Computed values

crystal	symmetry	method	avg. NN distance at the Li site (8 neighbors) [Å]
Li2Mg2SnTe4	C2/m, No. 12	DFT (r2SCAN)	3.553